A C atom (in C4H10N; bonded to 3 H and C, and to Ti of the surface) of reacted Ta(NtBu)(NEt2)3 (split into C12H29N3Ta (on Si and Ti) and C4H10N (on Si and Ti)) on clean (001)-oriented C54 TiSi2 surface (surface concentration Γ = 0.64 nm⁻²) was studied in r2SCAN ΔSCF on r2SCAN+rVV10 geometries (remark: not checked against measurements; the thin slab distorts; the surface is metastable, as it has a lower form; other products may be lower), where its core-level C 1s binding-energy shift (relative to C bonded to 3 H and C in gaseous Ta(NtBu)(NEt2)3, a mean over 6 such atoms, after adding the adsorbate-free surface's work function) equals -0.99 eV, its initial-state part of the C 1s shift (relative to C bonded to 3 H and C in gaseous Ta(NtBu)(NEt2)3, a mean over 6 such atoms, after adding the adsorbate-free surface's work function) equals 1.26 eV and its final-state (screening) part of the C 1s shift (relative to C bonded to 3 H and C in gaseous Ta(NtBu)(NEt2)3, a mean over 6 such atoms, after adding the adsorbate-free surface's work function) equals -2.25 eV. A C atom (in C2H6N; bonded to 3 H and N; one of 2 alike) of the adsorbed product of the step SiMe3(NMe2) → SiMe3* + NMe2* on bare Re(0001) (coverage 0.95 per nm²) was studied in PBEsol ΔSCF on r2SCAN+rVV10 geometries (remark: not checked against measurements; the product may have lower forms), where its core-level C 1s binding-energy shift (relative to C bonded to 3 H and N in gaseous SiMe3(NMe2), after adding the adsorbate-free surface's work function) equals -0.84 eV. Within RPBE ΔSCF on r2SCAN+rVV10 geometries, a C atom (in CO; bonded to O, and to 4 Cu of the surface) of reacted Mo(CO)6 (split into C5MoO5 (on Cu) and CO (on Cu)) on adsorbate-free Cu (100) facet (surface concentration Γ = 0.99 nm⁻²) (remark: not checked against measurements; other products may be lower) is found to have a C 1s core-level shift (work function of the adsorbate-free surface added) with respect to C bound to O and Mo in gaseous molybdenum hexacarbonyl of -3.34 eV. Within PBEsol ΔSCF on r2SCAN geometries, B on C's site next to S on C's site in C [Fd-3m] (charge -1, atom: C with 3 C at 1.53 to 1.54 Å and 1 B at 1.55 Å, 1.5 Å from the defect) (remark: such values missed their lab check; one k-point can split like atoms by about 0.3 eV) is found to have a binding-energy shift of the C 1s photoemission peak from its position in the defect-free material of -1.92 eV. Within PBEsol ΔSCF on r2SCAN+rVV10 geometries, a C atom (in C4F2; bonded to F and C, and to 3 Ta of the surface) of reacted hexafluorobutadiene (split into 4 × F (on Ta) and C4F2 (on Ta)) on adsorbate-free Ta (110) facet (surface concentration Γ = 0.81 nm⁻²) (remark: not checked against measurements; other products may be lower) is found to have a C 1s binding energy shift with respect to C bound to 2 F and another C in gaseous C4F6 (adsorbate-free surface's work function added) of -5.72 eV. Within HSE06 ΔSCF on r2SCAN+rVV10 geometries, a C atom (bonded to 3 H and C) of intact adsorbed RuCpEt(CO)2 on (-111)-oriented monoclinic HfO2 after surface hydroxylation (2.3 × 10¹⁴ terminal and 2.3 × 10¹⁴ bridging OH groups/cm²) (surface concentration Γ = 0.76 nm⁻²) (remark: not checked against measurements) is found to have a core-level C 1s binding-energy shift (relative to C bonded to 3 H and C in gaseous RuCpEt(CO)2) of -0.40 eV. A C atom (in a molecule with no bond to the surface; bonded to 3 H and N; one of 4 alike) of intact adsorbed SiH2(NMe2)2 on (101)-oriented α-cristobalite SiO2 with a single-silanol surface concentration of 4.9 × 10¹⁴ cm⁻² (surface concentration Γ = 0.61 nm⁻²) was studied in HSE06 ΔSCF on r2SCAN+rVV10 geometries (remark: not checked against measurements), where its core-level C 1s binding-energy shift (relative to C bonded to 3 H and N in gaseous SiH2(NMe2)2) equals 0.40 eV. Within PBEsol ΔSCF on r2SCAN+rVV10 geometries, a C atom (in C9H21O3Ti; bonded to 3 H and C; one of 6 alike) of the adsorbed product of the step O-H* + Ti(OiPr)4 → O-Ti(OiPr)3* + iPrOH on a-Ta2O5 (4.7 OH/nm²) (surface concentration Γ = 0.79 nm⁻²) (remark: not checked against measurements; one small patch, and a learned potential made the glass; the surface is metastable, as it has a lower form; the product may have lower forms) is found to have a core-level C 1s binding-energy shift (relative to C bonded to 3 H and C in gaseous Ti(OiPr)4) of -0.71 eV. Within HSE06 ΔSCF on r2SCAN+rVV10 geometries, a C atom (bonded to 3 H and Si; one of 6 alike) of intact adsorbed SiMe3(NHSiMe3) on clean GaAs(110) (surface concentration Γ = 0.74 nm⁻²) (remark: not checked against measurements) is found to have a core-level C 1s binding-energy shift (relative to C bonded to 3 H and Si in gaseous SiMe3(NHSiMe3)) of 0.04 eV. Within r2SCAN ΔSCF on r2SCAN+rVV10 geometries, a C atom (in C3H7O; bonded to 3 H and C; C-C 1.51 Å) of reacted iPrOH (split into C3H7O (on Si) and H (on N)) on clean β-Si3N4(0001) slab (surface concentration Γ = 0.67 nm⁻²) (remark: not checked against measurements; the surface is metastable, as it has a lower form; other products may be lower) is found to have a core-level C 1s binding-energy shift relative to C bonded to 3 H and C in gaseous iPrOH, a mean over 2 such atoms of -1.19 eV, an initial-state part of the C 1s shift (relative to C bonded to 3 H and C in gaseous iPrOH, a mean over 2 such atoms) of -0.02 eV and a final-state (screening) part of the C 1s shift (relative to C bonded to 3 H and C in gaseous iPrOH, a mean over 2 such atoms) of -1.17 eV. A C atom (in C8H19N2OW; bonded to 3 H and C; one of 6 alike) of the adsorbed product of the step O-W(NtBu)2(NMe2)* + H2O → O-W(NtBu)2(OH)* + HNMe2 (earlier: W(NtBu)2(NMe2)2 binds at O-H and loses NMe2 as HNMe2) on a-InGaZnO4 (6.9 OH/nm²) (surface concentration Γ = 0.86 nm⁻²) was studied in HSE06 ΔSCF on r2SCAN+rVV10 geometries (remark: not checked against measurements; one small patch, and a learned potential made the glass; the surface is metastable, as it has a lower form; the product may have lower forms), where its core-level C 1s binding-energy shift (relative to C bonded to 3 H and C in gaseous W(NtBu)2(NMe2)2) equals -0.28 eV. Within r2SCAN ΔSCF on r2SCAN+rVV10 geometries, a C atom (bonded to H and 2 C) of intact adsorbed hexafluoroacetylacetone (enol) on hydroxylated wurtzite ZnO(0001), with 5.6 bridging OH per nm² (coverage 0.92 per nm²) (remark: not checked against measurements; the slab has an unscreened polarization field; a bond of the surface opens) is found to have a ΔE_B(C 1s) relative to C bound to H and 2 C in gaseous H(hfac) of -4.43 eV, an initial-state part of the C 1s shift (relative to C bonded to H and 2 C in gaseous Hhfac) of -2.85 eV and a final-state (screening) part of the C 1s shift (relative to C bonded to H and 2 C in gaseous Hhfac) of -1.58 eV. A C atom (in C5MoO5; bonded to O and Mo, and to 3 Ni of the surface; one of 3 alike) of reacted Mo(CO)6 (split into C5MoO5 (on Ni) and CO (on Ni)) on adsorbate-free Ni (111) facet (surface concentration Γ = 1.20 nm⁻²) was studied in PBEsol ΔSCF on r2SCAN+rVV10 geometries (remark: not checked against measurements; other products may be lower), where its C 1s core-level shift (work function of the adsorbate-free surface added) with respect to C bound to O and Mo in gaseous molybdenum hexacarbonyl equals -2.69 eV. The C-Ta pair (CO–TaHf) in ZrHfO4 [Pc] (polar orthorhombic phase, Hf and Zr in alternate (001) planes, charge +3, on the O site with 2 Hf at 2.04 to 2.13 Å and 1 Zr at 2.17 Å, atom: C with 2 O at 1.49 to 1.51 Å, 1 Ta at 2.04 Å and 1 Hf at 2.29 Å, part of the defect) was studied in PBEsol ΔSCF on r2SCAN geometries (remark: such values missed their lab check), where its C 1s core-level shift with respect to C_O in the -2 charge state equals 5.58 eV. Within HSE06 ΔSCF on r2SCAN geometries, the C-Sc pair (CSi–ScSi) in 4H-SiC [P6_3mc] (4H polytype, charge -1, on the Si site with 4 C at 1.88 to 1.89 Å, atom: C with 4 C at 1.60 to 1.71 Å, part of the defect) (remark: such values missed their lab check) is found to have a C 1s core-level shift with respect to the site-averaged pristine bulk value of 3.01 eV. A C atom (bonded to 3 H and N; one of 6 alike) of intact adsorbed HfCp(NMe2)3 on bare Pt(111) (coverage 0.94 per nm²) was studied in PBEsol ΔSCF on r2SCAN+rVV10 geometries (remark: not checked against measurements), where its chemical shift ΔE_b of the C 1s core level, vacuum-referenced by adding the adsorbate-free surface's work function, relative to C bound to 3 H and N in an isolated HfCp(NMe2)3 molecule equals 0.21 eV. A C atom (bonded to 3 H and N; one of 6 alike) of intact adsorbed ZrCp(NMe2)3 on bare W(110) (coverage 0.88 per nm²) was studied in r2SCAN ΔSCF on r2SCAN+rVV10 geometries (remark: not checked against measurements; partly dissociated, with a bond stretched by over 18%), where its C 1s XPS chemical shift vs. C bonded to 3 H and N in gas-phase CpZr[N(CH3)2]3 (adsorbate-free surface work function added) equals -0.32 eV, its initial-state part of the C 1s shift (relative to C bonded to 3 H and N in gaseous ZrCp(NMe2)3, after adding the adsorbate-free surface's work function) equals 1.95 eV and its final-state (screening) part of the C 1s shift (relative to C bonded to 3 H and N in gaseous ZrCp(NMe2)3, after adding the adsorbate-free surface's work function) equals -2.27 eV. A C atom (in C5H7O2; bonded to H and 2 C) of reacted acetylacetone (enol) (split into C5H7O2 (on Al) and H (on O)) on (1-102) face of alpha-phase Al2O3, hydroxylated to 4.1 terminally bound and 4.1 bridge-bonded OH per nm² (surface concentration Γ = 0.82 nm⁻²) was studied in HSE06 ΔSCF on r2SCAN+rVV10 geometries (remark: not checked against measurements; other products may be lower), where its chemical shift ΔE_b of the C 1s photoelectron line, taking C attached to H and 2 other C in gaseous acetylacetone as zero equals -0.56 eV. A C atom (bonded to 3 Si at 1.77 to 1.78 Å; 2.1 Å from the defect's centre; 5.7 Å into the 4H-SiC from the interface at the C face (000-1) of 4H-SiC) (the lower in binding energy of 2 such) at a Si vacancy (charge -3; spin moment 1 μB; 6.4 Å into the 4H-SiC from the interface at the C face (000-1) of 4H-SiC) in a stack of SiO2 on the polar faces of 4H-SiC was studied in PBEsol ΔSCF on HSE06 geometries (remark: atoms' shifts narrowly missed their lab check; one small model of the interface; the mean of any spin-split line), where its defect-induced shift in the C 1s binding energy of the same atom equals -2.83 eV. Within r2SCAN ΔSCF on r2SCAN+rVV10 geometries, a C atom (in C4H10Al; bonded to 3 H and C; 2.2 Å above the adsorbate-free surface's top heavy atom) of reacted AlEt3 (split into C4H10Al (on Ga and O) and C2H5 (on Ga)) on bare β-Ga2O3(010) (coverage 0.73 per nm²) (remark: not checked against measurements; the surface is metastable, as it has a lower form; other products may be lower) is found to have a ΔE_B(C 1s) relative to C bound to 3 H and C in the free Al(C2H5)3 molecule of 0.41 eV, an initial-state part of the C 1s binding-energy shift relative to C bonded to 3 H and C in gas-phase AlEt3 of 1.61 eV and a final-state component of the C 1s core-level shift (CLS) vs. C bonded to 3 H and C in gas-phase triethylaluminum of -1.20 eV. Within PBEsol ΔSCF on r2SCAN+rVV10 geometries, a C atom (bonded to 3 H and N; one of 8 alike) of intact adsorbed Zr(NMe2)4 on Si(100)-(2×1), with one OH and one H on each dimer, and every OH on the same side of the row (coverage 0.85 per nm²) (remark: not checked against measurements; the surface is metastable, as it has a lower form; at best metastable, as a reacted form is lower) is found to have a ΔBE C 1s vs. isolated Zr(NMe2)4 molecule (C bonded to 3 H and N, 8-atom average) of -1.35 eV. A C atom (in C11H24N3Zr; bonded to H, 2 C and Zr; one of 5 alike) of reacted ZrCp(NMe2)3 (turned into C11H24N3Zr (with H from the slab, on O)) on hydroxylated anatase TiO2(001) slab with 4.7 terminally bound OH per nm² of surface (surface concentration Γ = 0.78 nm⁻²) was studied in HSE06 ΔSCF on r2SCAN+rVV10 geometries (remark: not checked against measurements; the real surface's full reconstruction is left out; other products may be lower), where its ΔE_B(C 1s) relative to C(H, 2 C, Zr) in gaseous ZrCp(NMe2)3 equals -0.13 eV. A C atom (bonded to 3 H and C; one of 4 alike) of intact adsorbed Si(OEt)4 on bare MgO(100) (coverage 0.71 per nm²) was studied in PBEsol ΔSCF on r2SCAN+rVV10 geometries (remark: not checked against measurements), where its core-level C 1s binding-energy shift relative to C bonded to 3 H and C in gaseous Si(OEt)4 equals -0.81 eV. A C atom (bonded to 3 H and N; one of 8 alike) of intact adsorbed Hf(NMe2)4 on Ru(0001)-p(2×2)-O (θ = 1/4, hcp sites) (surface concentration Γ = 0.99 nm⁻²) was studied in r2SCAN ΔSCF on r2SCAN+rVV10 geometries (remark: not checked against measurements), where its core-level C 1s binding-energy shift (relative to C bonded to 3 H and N in gaseous Hf(NMe2)4, a mean over 8 such atoms, after adding the adsorbate-free surface's work function) equals -0.73 eV, its initial-state part of the C 1s shift (relative to C bonded to 3 H and N in gaseous Hf(NMe2)4, a mean over 8 such atoms, after adding the adsorbate-free surface's work function) equals 1.06 eV and its final-state (screening) part of the C 1s shift (relative to C bonded to 3 H and N in gaseous Hf(NMe2)4, a mean over 8 such atoms, after adding the adsorbate-free surface's work function) equals -1.79 eV.